{"formula": "clean (110) facet of rutile-structured SnO2", "case": "reaction Sn* + 4 iPrOH(g) → Sn vacancy holding 4 H + Sn(OiPr)4(g) at a top Sn atom (originally bonded to 5 O), cell area 1.29 nm²", "xc": "HSE06-D3(BJ)//r2SCAN+rVV10", "remark": "r2SCAN+rVV10 missed its lab check on which materials etch; sensitive to the slab's thickness", "overall energy of reaction per atom etched [eV]": -0.36}
{"formula": "wurtzite GaN", "sg": "#186", "case": "beryllium–phosphorus defect pair (Be_{Ga}–P_{N}), charge 0, Cs symmetry, local vibrational mode: the highest of 6, mainly a stretch of P-Be, in a phonon gap", "xc": "DFT (r2SCAN)", "remark": "its lab check passed, but had no case like this", "ω_harm [cm-1]": 524}